First-principles data

Compound; Space group; Case; Method; Remark; Result
Zn3MgNa2Rb2As4; Fmm2; at 1.5 GPa; PBEsol; -; atomic volume 23 A^3/atom
MoNa2O2Se2; C2/c; -; HISS; doubtful: it relaxed to a cell whose proportions differ from the given one's by over 8%; calculated band gap 2.6 eV
Fe3Ti2Y; P4/mmm; -; r²SCAN; -; lowest zone-center optical phonon frequency (negative if imaginary) 97.92 cm^-1
Al3Rh; Pm-3m; -; PET-OMat-S (machine-learned potential); -; lowest zone-center optical phonon frequency (negative if imaginary) 123.7 cm^-1